compound, system, theory, remark, stable charge state across the 4H-SiC band gap [e]
C dangling bond with three Si neighbors and an added H atom near the 4H-SiC(11-20)/SiO2 interface, d = 0.9 Å into 4H-SiC from interface 2, r2SCAN, one site in one model; shallow levels aren't counted; a lower structure may be missing, 0.00